Compound, Space group, Functional, r²SCAN bandgap Eg with SOC [eV]
InSb (indium antimonide), C2/m, r²SCAN with spin-orbit coupling, 0.00
Ge4Sr, R-3m, r²SCAN with spin-orbit coupling, 0.00
GeHfS, P4/nmm, r²SCAN with spin-orbit coupling, 0.00